Calculated properties

Within HISS, LiHg2TlSe4 in I-42m is found to have a CBM effective mass of 0.11 m₀.
Within WC, CaSSeZn in #115 is found to have a CBM effective mass of 0.21 m₀.
BCl2KMg2O3 in #155 was studied in DFT (PBEsol), where its CBM effective mass equals 0.51 m₀.
Within r2SCAN meta-GGA, Al2As2GaSb in #44 (remark: doubtful) is found to have a CBM effective mass of 0.36 m₀.
Cd3P8Zn in #1 was studied in DFT (PBEsol), where its CBM effective mass equals 0.48 m₀.
Cl4CsRb2Tl in #139 was studied in TASK, where its CBM effective mass equals 0.82 m₀.
Within DFT-LDA, Ag2BiBr3Cl3Na in #1 is found to have a CBM effective mass of 0.88 m₀.
AlHgITe in #156 was studied in BEEF-vdW, where its CBM effective mass equals 0.21 m₀.
O3SnTi in #11 was studied in SCAN (remark: doubtful), where its CBM effective mass equals 3.51 m₀.
Within HSE06 hybrid DFT, HgCd4STe4 in R3m is found to have a CBM effective mass of 0.08 m₀.
Within r2SCAN meta-GGA, Pb3S3SeSn in #8 (remark: doubtful: the cells may differ in a second way, such as a distortion that only some of them made, so their differences needn't come from the stated change) is found to have a CBM effective mass of 0.17 m₀.
CuK4O2RbS in #123 was studied in r2SCAN meta-GGA (remark: doubtful), where its CBM effective mass equals 0.76 m₀.
Au2HgSiTe4 in #121 was studied in HISS, where its CBM effective mass equals 0.03 m₀.
Within DFT (PBEsol), Ca2HgZnSe4 in R3m is found to have a CBM effective mass of 0.11 m₀.
Ga3InSb4 in #215 was studied in HSE06 hybrid DFT, where its CBM effective mass equals 0.03 m₀.
SrVAsO6 in P312 was studied in r2SCAN meta-GGA, where its CBM effective mass equals 1.12 m₀.